Calculated properties

Calculations on a surface O atom (bonded to H and 2 Al, and to Al of the adsorbate; donating 2 H bonds to O; 0.1 Å above the adsorbate-free surface's top heavy atom) beside the adsorbed product of the step O-AlMe(OiPr)* + O3 → O-AlMe(OCMe2-OOOH)* (earlier: AlMe2(OiPr) monomer binds at O-H and loses Me as CH4) on hydroxylated α-Al2O3(0001), with 15.3 bridging OH per nm² (coverage 0.73 per nm²) with r2SCAN+rVV10 (remark: the product may have lower forms) yield an O–H bond length of 0.98 Å, a min. O-Al bond distance of 1.86 Å, a maximum O–Al bond length of 2.21 Å, an O–Al bond length to the adsorbate of 1.90 Å and a r(H···O) of the shortest donated H-bond of 1.95 Å. Calculations on substitutional Os on the Sc site in ScAl (space group Pm-3m, No. 221) with optB86b-vdW on r2SCAN geometries (remark: not checked against measurements) yield a solution energy of Os relative to bulk Os and bulk Sc of 1.17 eV. Calculations on Nb migration by the interstitial mechanism in ZrN (space group Fm-3m) with optB86b-vdW on r2SCAN geometries (remark: not checked against measurements) yield a migration barrier in all three dimensions of 1.12 eV and a transition-state solution energy of Nb, highest saddle, vs. elemental bulk Nb of 11.24 eV. Calculations on the S–vacancy complex (S_{N}–V_{N}) in BN (space group F-43m, No. 216) (charge +1, spin 1/2, about Cs symmetry, nucleus: B with 3 N at 1.54 to 1.66 Å and 1 B at 2.00 Å, 2.71 Å from the atom with the most spin) with r2SCAN on HSE06 geometries (remark: a lower, rearranged state exists) yield a nuclear quadrupole coupling constant of ¹¹B of 0.80 MHz and a ∫(ρ↑ − ρ↓) dV over the atom's Voronoi cell of 0.101 electrons. With r2SCAN, we obtain for an O atom (bonded to 1 In, 1 Ga and 2 Zn; 3.38 Å from the defect) at interstitial H (charge -1; as a hydroxyl; nearest metals In at 2.7 Å, Zn at 2.7 Å, Zn at 2.7 Å, Ga at 2.9 Å and Zn at 3.0 Å) in amorphous oxide with a metal composition of In:Ga:Zn = 2:1:2 (remark: such values missed their lab check; a learned potential made the glass; metals trap two of the electrons, and in HSE06 such forms are almost never as stable as charge +1; includes a lasting rearrangement of the glass) a C_Q(¹⁷O) of -3.73 MHz and a η (EFG) of 0.38. Calculations on a C atom (in C4H12NO3Si; bonded to 2 H, N and C; one of 2 alike) of the adsorbed product of the step O-SiH2(NEt2)* + O3 → O-SiH(NEt2)(OOOH)* (earlier: SiH2(NEt2)2 binds at O-H and loses NEt2 as HNEt2) on OH-terminated α-cristobalite SiO2(101) bearing 4.9 single Si–OH groups per square nanometer (surface coverage 0.61 nm⁻²) with r2SCAN ΔSCF on r2SCAN+rVV10 geometries (remark: not checked against measurements; the product may have lower forms) yield a C 1s BE shift vs. the C bonded to C, N and 2 H in bis(diethylamino)silane vapour of -0.01 eV, an initial-state part of the C 1s shift (relative to C bonded to 2 H, N and C in gaseous SiH2(NEt2)2) of 0.62 eV and a final-state (screening) part of the C 1s shift (relative to C bonded to 2 H, N and C in gaseous SiH2(NEt2)2) of -0.63 eV. With harmonic transition-state theory on RPBE//rev-vdW-DF2, we obtain for Co(CH2CHCH2)(CO)3* → Co(CO)3* + CH2CHCH2* on CoSi2(111) with Si termination and a CH3 precoverage of 5.4 per nm² (surface cell area 1.49 nm²) (remark: the surface itself rearranges; the barrier may be far too high, as the path may not begin at the reactant's lowest pose; a lower path may have been missed; may be too fast, as any rise to the separated fragments isn't counted; the reactant is unbound in this method, so this means little) a log10 of the forward rate coefficient in s⁻¹ at 200 °C of 1.8, a log10 of the forward rate coefficient in s⁻¹ at 300 °C of 4.3 and a log10 of the forward rate coefficient in s⁻¹ at 400 °C of 6.1. Calculations on a single F atom inserted into amorphous W2C (averaged over supercells, no ZPE correction) with RPBE on rescaled r2SCAN geometries (remark: not checked against measurements; the search's rougher settings may have chosen the wrong site or path; the chain of hops may not join up in DFT; an unconverged hop may be higher; for H in metallic glasses such barriers are mostly above the measured ones; a learned potential made the glass) yield an overall activation barrier per atom for permeation from F2 in the gas phase of 1.26 eV. Calculations on substitutional Re on the Zr site in HfZrO4 (space group P-1, No. 2) (ordered alloy) with r2SCAN with HSE06 band edges yield a highest stable defect charge state of 3 e and a lowest stable charge state of -5 e. Calculations on a single interstitial V atom in a-Ru50Zr50 (relaxed from the largest voids, site-averaged) with RPBE on r2SCAN geometries (remark: not checked against measurements; a learned potential made the glass; some hops end in hardly any well) yield an E_sol(TS) of the lowest-barrier hop, ref. bulk V of 1.32 eV. Calculations on one impact of a neutral 50 eV Ne atom on fluorinated monoclinic HfO2(-111) with 18.3 × 10¹⁴ F atoms/cm² (impinging along the normal, aimed 0.1 Å from the highest Hf, with the line 0.54 Å from an F atom 1.8 Å over the top and 0.10 Å from an Hf atom in the top level, surface at 0 K, depths below the host's highest atom (above it negative)) with r2SCAN molecular dynamics (remark: one trajectory, not a mean) yield a net potential-energy increase ΔEp after 26 fs of 16.48 eV, a net potential-energy increase ΔEp after 46.9 fs of 20.72 eV, a net potential-energy increase ΔEp after 66.9 fs of 20.55 eV, a net potential-energy increase ΔEp after 80.2 fs of 22.32 eV, a net potential-energy increase ΔEp after 100 fs of 22.41 eV and a net potential-energy increase ΔEp after 141 fs of 20.93 eV. With PBEsol + non-self-consistent spin-orbit coupling on rescaled r2SCAN geometries, we obtain for a freestanding (11-20) thin film (t = 0.85 nm) of Al3Ir (space group P63/mmc, No. 194) (4-layer slab at 300 K, current in the [0001] direction) (remark: not checked against measurements) a ballistic-limit G/W of 2.83 G₀/nm, a ballistic conductance per unit area of 0.257 ×10¹⁵ S/m², a ratio of ballistic conductance per cross-sectional area to that of the bulk of 0.678 and a conductivity ratio σ/σ_bulk assuming equal, constant relaxation times of 0.447.